ωB97X-D3(BJ) predicts that the transition state of the gas-phase ligand exchange NiCp(NO) + AlCl3 → NiCl(NO) + AlCpCl2 (reaction step 1 of 2 on the singlet potential energy surface) (remark: spin-contaminated) has a magnitude of the imaginary frequency of 56 cm-1, a Ni-Al distance (additional bond between the two reactants) of 2.76 Å, a Ni-Al Mayer bond order (additional bond between the two reactants) of 0.13, a total Hirshfeld charge on the first reactant's atoms of 0.29 e and a magnitude of the net spin population on the first reactant's atoms of 0.01. RPBE//rev-vdW-DF2 predicts that IrCl(CO)3* → Ir(CO)3* + Cl* on Ir(111) precovered with 5.8 NH/nm² (supercell area of 1.03 nm²) (remark: a bond is so stretched that an adsorbate may be little more than its pieces; the layer rearranges into a higher form than its reference, and a lower one may exist; the saddle has no imaginary mode on a rigid slab) has an activation barrier from the adsorbed reactant of 0.36 eV. r²SCAN predicts that N on Si's site with added H near the interface of SiO2 on Si0.75Ge0.25(001) strained to Si (2.4 Å deep in Si0.75Ge0.25, measured from interface 1) (remark: one site in one model; shallow levels aren't counted; includes a wider rearrangement of the stack) has a stable charge with the Fermi level at the VBM of Si0.75Ge0.25 of 0.00 e and a stable charge with the Fermi level at the CBM of Si0.75Ge0.25 of -1 e. r²SCAN predicts that a single O atom inserted into amorphous Ru50Zr50 (averaged over structural models, ZPE neglected) (remark: not checked against measurements; a most stable site has a host atom moved to another place, and a lower one may have been missed; a learned potential made the glass) has a solution energy at the most stable site (per atom, from triplet O2 gas) of -5.04 eV. harmonic transition-state theory on RPBE//rev-vdW-DF2 gives the reaction Ru(cymene)(chd)* → Ru(cymene)* + chd* on Ru(0001) precovered with 5.7 NH per nm² (1.59 nm² cell, chd: 1,3-cyclohexadiene, cymene: p-cymene) (remark: the barrier may be too high, as the path starts above the reactants' lowest state; may be too fast, as any rise to the separated fragments isn't counted; the reactant is unbound in this method, so this means little) a log10 of the forward rate constant in s⁻¹ (200 °C) of -22.4, a log10 of the forward rate constant in s⁻¹ (300 °C) of -16.3 and a log10 of the forward rate constant in s⁻¹ (400 °C) of -12.0. r²SCAN on HSE06 geometries predicts that Pt on Si's site next to Se on Si's site in diamond cubic Si (Fd-3m) (charge 0, spin 1, about C3v symmetry, nucleus: Si with 1 Pt at 2.32 Å and 3 Si at 2.34 to 2.36 Å, 2.32 Å from the atom with the most spin, mean of 3 alike) (remark: the ground state is unsure; sensitive to the k-mesh) has a net spin on the atom (in its Voronoi cell) of 0.202 electrons. RPBE on r²SCAN geometries predicts that Pt diffusion via vacancies in ScAl (No. 221) (Sc-site substitutional–vacancy pair, vacancy also on the Sc site) (remark: the same calculation in r2SCAN missed its lab check; the whole cell distorts, so it may depend on the cell's size; may not be converged with the cell's size; an upper bound) has an activation energy of diffusion at a fixed vacancy concentration of 0.84 eV. HISS gives interstitial hydrogen near the HfO2/Ge(001) heterointerface (2.3 Å into the Ge from interface 2, the lower (001) face of Ge against HfO2, bonded to 2 Ge at charge +1, bonded to 1 Ge at charge -1, Fermi level at the VBM of Ge, against H2 molecules) (remark: one site in one model; not checked against measurements) a formation energy (charge +1) of 0.97 eV and a formation energy (charge 0) of 1.55 eV. r²SCAN+rVV10 predicts that a vacuum-separated ZrO2 (100) slab containing 6 cation planes and constructed from the nonpolar orthorhombic structure (space group Pbcn) (planes indexed using lattice constants 5.0, 5.6, 5.2 Å, after adsorption of 1 HF on each face of the 29 Å² cell) (remark: not checked against measurements; the Pbcn crystal isn't quite a minimum) has a mean bond length of F bound to 1 cation (at the surface) of 1.97 Å, a mean Bader charge of F bound to 1 cation (at the surface) of -0.74 e, a mean bond length of O bound to 2 cations (at the surface) of 1.97 Å, a mean Bader charge of O bound to 2 cations (at the surface) of -1.19 e, a mean bond length of O bound to 3 cations (at the surface) of 2.12 Å and a mean Bader charge of O bound to 3 cations (at the surface) of -1.33 e. DD-RSH-CAM predicts that the Li_{Mo} defect in 3R-molybdenum disulfide (No. 160) (remark: a charge may not be stable) has a lowest stable charge of -3 e. DD-RSH-CAM gives Ir on Zn's site in Zn4SeS3 (P-43m) (an ordered alloy) a highest stable charge of 2 e. DD-PBE0 on HSE06 geometries predicts that O on N's site next to a vacancy of B in BN (F-43m) (charge 0, spin 1, about C3v symmetry) (remark: such values missed their lab check; not corrected for spin contamination) has a zero-field splitting D (spin-spin part only) of 3818 MHz and a size of the zero-field splitting E (spin-spin part only) of 0.00 MHz. HSE06 gives the S_{O}–Cu_{i} pair in monoclinic hafnium oxide (No. 14) (charge 0, spin 1/2, on the O site with 3 Hf at a mean 2.08 Å, about C1 symmetry, nucleus: Cu with 2 O at 1.98 to 2.31 Å, 1 S at 2.20 Å and 4 Hf at 2.65 to 2.84 Å, part of the defect and with the most spin) (remark: not checked against measurements; this charge is never the stable one) a quadrupole coupling eQVzz/h of ⁶³Cu of -43.0 MHz and a field-gradient asymmetry η of 0.38. LAK with a full core hole on r²SCAN geometries predicts that an O atom (of a hydroxyl; neighbours Zn at 1.94 Å (which has 4 O), Zn at 1.99 Å (5 O), Zn at 2.07 Å (5 O); H at 0.991 Å; 0.99 Å from the defect) at interstitial H (charge +1; as a hydroxyl; nearest metals Zn at 2.3 Å, Zn at 2.4 Å, Zn at 2.5 Å, Ga at 2.8 Å and Zn at 2.8 Å) in amorphous In-Ga-Zn oxide (In:Ga:Zn = 1:3:6) (1 eV broadening, energy scale calibrated to ZnO's measured peak) (remark: such values missed their lab check; a learned potential made the glass) has an onset of the O K-edge absorption (where the cross-section reaches 0.25 Mb) of 533.99 eV, a centroid of the O K-edge absorption (over 528 to 548 eV) of 539.75 eV, a peak energy of the O K-edge absorption (1st of 3 peaks) of 537.0 eV, a peak energy of the O K-edge absorption (2nd of 3 peaks) of 539.4 eV and a peak energy of the O K-edge absorption (3rd of 3 peaks) of 541.3 eV. LAK on r²SCAN geometries gives an H on metal at interstitial H (charge -1) in amorphous In-Ga-Zn oxide (In:Ga:Zn = 2:1:3) (remark: such values missed their lab check, which had only other elements; a learned potential made the glass; some sites aren't minima in HSE06; some sites include a lasting rearrangement of the glass; most sites probably have a lower form) a size of the quadrupole coupling C_Q of ²H (mean over 28 sites) of 0.064 MHz, a size of the quadrupole coupling C_Q of ²H (lowest of 28 sites) of 0.027 MHz, a size of the quadrupole coupling C_Q of ²H (highest of 28 sites) of 0.097 MHz, a scatter (1σ) of the size of the quadrupole coupling C_Q of ²H (over 28 sites) of 0.018 MHz, a size of the quadrupole coupling C_Q of ²H (mean over the 3 sites where it's bonded to 1 Ga and 1 Zn) of 0.072 MHz and a size of the quadrupole coupling C_Q of ²H (mean over the 4 sites where it's bonded to 1 In) of 0.052 MHz. RPBE//rev-vdW-DF2 predicts that SiH3SiH2SiH2 on Ni/Si-terminated NiSi(111) with 7.8 preadsorbed Ni atoms/nm² (supercell area of 1.16 nm²) (remark: the same calculation in rev-vdW-DF2 missed its lab check on clean surfaces; an adsorbate has partly split; an adsorbed state may be short-lived) has a formation energy (against SiH4(g) and H2(g)) of -2.44 eV and a change in adsorption energy from the clean surface (positive if weaker) of -2.32 eV. r²SCAN predicts that TaSi2 (P6222) (C40 structure, in shear on (0001) along [-12-10], other stresses relaxed) has a true shear stress (at 24.5% shear strain) of 7.12 GPa. transition-state theory on r²SCAN+rVV10 predicts that a single Rh adatom on Rh(111) with 1/4 ML of adsorbed S (remark: not checked against measurements; the program warned about an electronic state; the slab's magnetism may be an artefact; the added element's arrangement is assumed; the prefactor is assumed, and may be tenfold off) has a rate per path of hopping in the easiest direction (25 °C) of 3700 s⁻¹, a rate per path of hopping in the easiest direction (100 °C) of 330000 s⁻¹, a rate per path of hopping in the easiest direction (250 °C) of 6e+07 s⁻¹ and a rate per path of hopping in the easiest direction (400 °C) of 1.1e+09 s⁻¹. optB88-vdW//rev-vdW-DF2 gives the reaction Co(tmeda)Cl2* → Co(tmeda)Cl* + Cl* on Si-terminated CoSi2(111) precovered with 8.1 Cl per nm² (1.49 nm² cell, tmeda: tetramethylethylenediamine) (remark: the same calculation in rev-vdW-DF2 missed its lab check on clean surfaces' barriers; the barrier may be far too high, as the path may not begin at the reactant's lowest pose; the surface itself rearranges; only an estimate, as no saddle converged) an energy of the transition state relative to the gas-phase reactant of 0.83 eV. r²SCAN on r²SCAN+rVV10 geometries predicts that the reaction Al-O + HCl → Al-Cl + H-O of one molecule with one Al-O bond in vitreous Zr2Al2O7 (attack on Al in one AlO4 unit, breaking a representative 1.83 Å bond to O with 3 Al and 1 Zr neighbors at 92°, 101° and 110° to that bond) (remark: the same calculation in r2SCAN+rVV10 missed its lab check on reaction energies; a learned potential made the glass; other bonds change too; the search is unsure in glasses with a metal; the molecule falls apart with no barrier; the attacked bond doesn't fully break; includes a lasting rearrangement of the glass) has a reaction energy (from the free gas and the empty glass, negative if favourable) of 2.25 eV. r²SCAN predicts that La segregated at the Σ5 (210)[001] symmetric tilt grain boundary in bcc Mo (solute on a boundary-plane Mo site, areal density one per 0.89 nm²) (remark: this method missed its lab check) has a segregation energy from a substitutional site in bulk Mo (negative if bound) of -1.32 eV. r²SCAN predicts that cleavage through a sheet of interstitial H in the (10-10) plane of gallium nitride (No. 186) (wurtzite-type, 1 H per 2 planar primitive cells (3.02 at./nm²), electrically neutral cell, fracture through the 1.84 Å gap between atomic planes, Ga and N in the outermost layer of each face) has a largest atomic magnetic moment (rigidly separated, far apart) of 0.18 μB. RPBE//rev-vdW-DF2 gives the decomposition of chemisorbed or physisorbed CHOH to surface-bound HCO and H on Al/Ru-terminated RuAl(110) (remark: further bonds break past the saddle) an activation barrier from the adsorbed reactant of 0.56 eV. r²SCAN predicts that gallium antimonide (No. 216) ([111] compression with full transverse and shear relaxation) has a true compressive stress (at 0.8% compressive strain) of 0.83 GPa, a true compressive stress (at 2% compressive strain) of 2.09 GPa, a true compressive stress (at 4% compressive strain) of 4.24 GPa, a true compressive stress (at 6% compressive strain) of 6.33 GPa, a true compressive stress (at 8% compressive strain) of 8.27 GPa and a true compressive stress (at 10% compressive strain) of 10.2 GPa. PBEsol gives a 5-atom Zn cluster on α-cristobalite SiO2(101) at 4.9 F nm⁻² (before reaction with the surface) (remark: the same calculation in r2SCAN+rVV10 missed its lab check; a larger cell may hold a lower, longer shape; the flat form isn't level) an energy of the heaped or upright form less the flat-lying form of -0.61 eV. r²SCAN gives Li-substituted CdTe (F-43m, 6.25% Li occupancy on the Cd site, 9.0×10²⁰ cm⁻³) (regular array of uncharged dopant atoms, r2SCAN+rVV10-optimized cell of the undoped host, spin-orbit effects omitted) (remark: not checked against measurements) a Fermi level below the valence band edge (undoped host with as many holes in rigid bands) of 0.198 eV and a density of states at the Fermi level (undoped host with as many holes in rigid bands) of 7.1e+21 per eV per cm³. rev-vdW-DF2 predicts that an ordered monolayer of the carboxylic acid C12H24O2 (R-COOH → RCOO* + ½ H2, R = undecyl) on clean Au(111) (2-molecule cell, 5.49 molecules/nm²) (remark: not checked against measurements; without the herringbone reconstruction) has a reaction energy per molecule (from the uncoated surface and the gas, negative if favourable) of -0.64 eV, a reaction energy per area (from the uncoated surface and the gas, negative if favourable) of -3.5 eV/nm² and a work function of the uncoated surface of 5.47 eV. binary-encounter-Bethe (BEB) theory on G0W0 levels//ωB97X-D3(BJ) predicts that gaseous GeMe3(NEt2) (name: (diethylamino)trimethylgermane) (remark: not checked against measurements) has a total electron-impact ionization cross section at 50 eV of 26.9 Å², a total electron-impact ionization cross section at 70 eV of 28.1 Å², a total electron-impact ionization cross section at 100 eV of 27.0 Å², a total electron-impact ionization cross section at 200 eV of 21.0 Å², a total electron-impact ionization cross section at 500 eV of 12.1 Å² and a total electron-impact ionization cross section at 1000 eV of 7.31 Å². HSE06 on r²SCAN geometries predicts that a Ga atom (bonded to 5 O at 1.79 to 2.13 Å) in amorphous-phase Ga2O3 (non-defective cell, melt-quench realization 7) (remark: such values missed their lab check; a learned potential made the glass) has a quadrupole coupling C_Q of ⁷¹Ga of -33.9 MHz. PBE0-D3(BJ)//ωB97X-D3(BJ) predicts that the homogeneous gas-phase silylation step SiH2I2 + SiH2Cl2 → SiHCl2SiHI2 + H2 (remark: not checked against measurements) has a reaction enthalpy at 298 K of -3.9 kJ/mol. r²SCAN+rVV10 with HSE06 band edges predicts that the Rh_{Cd} defect in ordered Mg0.75Cd0.25Te (No. 215) (alloy with an ordered atomic arrangement) (remark: spin-orbit coupling matters here, and is left out; less sure for a partly filled d or f shell; a charge may not be stable; the host's gap may be too narrow) has a transition level above valence band (+2/+1) of 0.10 eV and a transition level below conduction band (+2/+1) of 2.65 eV. r²SCAN+rVV10 predicts that the reaction Si-OH + CH3OH → Si-OCH3 + H2O of one molecule with one Si-OH bond in SiO2 (amorphous, Si:OH = 6:1, model formula Si36O75H6) (at one 1.62 Å bond picked for a low product, with the attacked Si bonded to 4 O, and the leaving O to 1 H and 1 Si at an angle of 115° to the bond, before the molecule comes) (remark: the glass is a bond-switching model) has a Bader charge of the attacked Si of 3.26 e and a Bader charge of the leaving O of -1.46 e.